Computed values

r2SCAN meta-GGA run on Ag4Zn3Al2 (space group P-1), (0 0 1) surface, slab: large finished: ΔE_OH* (r2SCAN) = -0.83 eV
r2SCAN meta-GGA run on Gd3Pd2 (space group Pbam), (120) surface, slab: large finished: ΔE_OH* (r2SCAN) = -2.67 eV
r2SCAN meta-GGA run on YTa2N4 (space group Pnma), slab: large (remark: −2.27 eV on another face) finished: ΔE_OH* (r2SCAN) = -2.976 eV
r2SCAN meta-GGA run on Zr2NbGe2 (space group P4/mbm), (0 0 1) surface, slab: large finished: ΔE_OH* (r2SCAN) = -2.93 eV
r2SCAN meta-GGA run on cubic gallium antimonide, (1 1 0) surface finished: ΔE_OH* (r2SCAN) = 0.22 eV
r2SCAN meta-GGA run on CuAu3 (space group I4/mmm), (1 1 2) surface finished: ΔE_OH* (r2SCAN) = 0.47 eV, ΔE_OOH* (r2SCAN) = 3.98 eV, OH adsorption energy minus OOH adsorption energy with the r2SCAN meta-GGA functional = -3.509 eV
r2SCAN meta-GGA run on Er3SbTe2 (space group Immm), (0 1 0) surface, slab: large finished: ΔE_OH* (r2SCAN) = -1.77 eV
r2SCAN meta-GGA run on Ni2Zn13 (space group P-1) (remark: −0.65 eV on another face) finished: ΔE_OH* (r2SCAN) = -0.87 eV